First-principles data

Within r²SCAN+rVV10, a full inhibitor layer of butanal (bound by butanal → C4H7O* + ½ H2) on Ru(0001) (clean surface) (1.57 nm² surface unit cell, packing density 3.8 molecules/nm²) is found to have an electronic work function (eWF) of 3.73 eV.
Within RPBE//r²SCAN+rVV10, initially bare Cu(111), after adsorbing 27.3 O per nm² (0.66 nm² cell) (remark: a rebuilt layer, which a real surface needn't reach; r2SCAN+rVV10 missed its lab check on level shifts) is found to have a vacuum level relative to the Fermi level of 5.20 eV and a work function change upon surface modification of 0.54 eV.
the CH3CH(CH3)O adlayer on the Si/Ti-terminated C54-TiSi2(131) surface (a < b < c) (slab area 1.11 × 10⁻¹⁴ cm² per cell) was studied in rev-vdW-DF2 (remark: a forced packing, past saturation), where its WF at 6.3 per nm² equals 3.11 eV and its mean Bader partial charge summed over each adsorbate, at 6.3 adsorbates per square nanometer equals -0.71 e.
Within rev-vdW-DF2//r²SCAN+rVV10, F-adsorbed Mo(110) (θ = 14.3 F/nm², initially adsorbate-free surface) (periodic surface cell, 0.84 nm² in area) (remark: r2SCAN+rVV10 missed its lab check on level shifts) is found to have a vacuum level relative to the Fermi level of 6.04 eV and a work function change upon surface modification of 1.26 eV.